Calculated properties

1. vacuum-separated ZrO$_{2}$ (101) slab containing 6 cation planes and constructed from the tetragonal structure (space group P42/nmc), indexed on a 3.6 × 3.6 × 5.2 Å cell, with 2 H2O taken up on each face, doped with 1 Ti for Zr per 45 Å² cell, dopants in the middle layers: r2SCAN on r2SCAN+rVV10 geometries (remark: not checked against measurements) energy to dissolve rutile TiO$_{2}$ in the host and precipitate monoclinic ZrO$_{2}$ 0.310 eV per Ti
2. isolated slab with 6 metal-atom layers built from bulk antipolar Pbca Hf$_{0.5}$Zr$_{0.5}$O$_{2}$ in the (001) orientation, indexed on a 10.0 × 5.2 × 5.1 Å cell, Hf and Zr in alternate planes, bare, doped with 1 Ti for Hf per 53 Å² cell, dopants in the middle layers: r2SCAN on r2SCAN+rVV10 geometries (remark: not checked against measurements) energy to dissolve rutile TiO$_{2}$ in the host and precipitate monoclinic HfO$_{2}$ 0.475 eV per Ti, absolute difference in vacuum-level step between the doped and undoped films 0.01 eV
3. a free-standing (111) film of 6 cation layers cut from monoclinic (P21/c) HfO2, bare, doped with 1 Ti for Hf per 49 Å² cell, dopants in the middle layers: one-shot HSE06 on r2SCAN+rVV10 orbitals and geometries (remark: not checked against measurements) energy to dissolve rutile TiO$_{2}$ in the host and precipitate monoclinic HfO$_{2}$ 0.356 eV per Ti